First-principles data

Compound & Space group & System & Theory & Remark & Result \\
\hline
a-HfO$_{2}$ on a-SiO$_{2}$ & - & Hf atom (bonded to 6 O at 1.92 to 2.28 Å; 2.9 Å from the defect's centre; 0.4 Å into the amorphous HfO2 from the interface) at interstitial H (charge +1; 2.1 Å into the amorphous SiO2 from the interface) in a stack & HSE06 ΔSCF & atoms' shifts narrowly missed their lab check; one small model of the interface; the frozen core made Hf's shifts 21% too large in test molecules & E$_{B}$ − ⟨E$_{B}$⟩ for Hf 4f (average taken inside the amorphous HfO$_{2}$ without the defect) 0.51 eV \\
a-HfO$_{2}$ between two TiN(001) contacts (5.2 extra O/nm²) & - & Hf atom (bonded to 7 O at 2.07 to 2.38 Å and 1 F at 2.61 Å; bonded to the added F; 3.4 Å into the amorphous HfO2 from the electrode's outer plane) at F on O's site (1.9 Å into the amorphous HfO2 from the electrode's outer plane) in a stack & LAK ΔSCF on r2SCAN geometries & atoms' shifts narrowly missed their lab check; one small model of the interface; the stack has a lower, rebuilt form; a final state screened by an electron from the metal, up to 1 eV under the poorly screened one; the frozen core made Hf's shifts 21% too large in test molecules & Hf 4f BE shift vs. the same atom without the defect 0.06 eV \\
monoclinic hafnium oxide & P2$_{1}$/c & $\mathrm{Sn_{Hf}}$–$\mathrm{V_{O}}$ pair, charge +2, on the O site with 3 Hf at 2.04 to 2.14 Å, atom: Hf with 6 O at 2.03 to 2.19 Å, 2.3 Å from the defect & HSE06 ΔSCF on r2SCAN geometries & such values missed their lab check, which had only other elements; the frozen core may make Hf's shifts 10 to 20% too large & change in hafnium 4f binding energy from its perfect-crystal value 0.64 eV \\